Simulation summary

compound  space group  case  functional  remark  result
a-GaZnO (Ga:Zn = 2:1)  -  Ga atom (neighbours O at 1.82, 1.85 and 1.88 Å; nearest metal Ga at 2.91 Å; 1.63 Å from the defect) with the most spin in its sphere at an O vacancy (charge +1; the missing O was bonded to 3 Ga; nearest metals Ga at 1.6 Å, Ga at 2.1 Å, Ga at 2.2 Å, Ga at 3.1 Å and Zn at 3.3 Å)  DFT-r2SCAN  not checked against measurements; a learned potential made the glass; this method's Ga and In couplings were 30 to 70% too small in two measured radicals; the isotropic part lacks core polarization; this form is never the stable one in HSE06  ⁶⁹Ga isotropic HFC constant 2179 MHz; smallest-magnitude ⁶⁹Ga A-tensor principal value 2101 MHz; intermediate-magnitude ⁶⁹Ga A-tensor principal component 2102 MHz; largest-magnitude principal component of the gallium-69 hyperfine interaction 2333 MHz
Ag interstitial near the amorphous Al2O3/amorphous InGa3Zn2O8 interface  -  1.5 Å into the amorphous InGa3Zn2O8 from interface 2, bonded to 4 O at charge +3, bonded to 3 O + 1 Zn at charge +1, Fermi level at the VBM of amorphous InGa3Zn2O8, against fcc Ag  DFT-r2SCAN  one site in one model; includes a wider rearrangement of the stack; not checked against measurements  formation energy for a defect charge of +1 -0.58 eV
Pd2Al3  P-3m1  free-standing 1.03 nm diameter [10-10] nanowire, 38 atoms per repeat, as Al22Pd16, 300 K, current along the wire  PBEsol on rescaled r2SCAN geometries  not checked against measurements  ballistic Landauer conductance at μ − EF = -0.2 eV 5.13 G₀; ballistic Landauer conductance at μ − EF = -0.1 eV 3.12 G₀; ballistic Landauer conductance at μ − EF = +0.1 eV 4.05 G₀; ballistic Landauer conductance at μ − EF = +0.2 eV 4.78 G₀
pristine hexagonal La2O3(0001)  -  reaction La* + 3 HCl(g) + NH3(g) → La vacancy holding 3 H + LaCl3(NH3)(g) at a top La atom (originally bonded to 6 O), in-plane supercell area: 1.20 nm2  HSE06-D3(BJ)//r2SCAN+rVV10  not checked against measurements; the last uptake includes an O atom's return to its site  overall reaction energy per atom removed -2.24 eV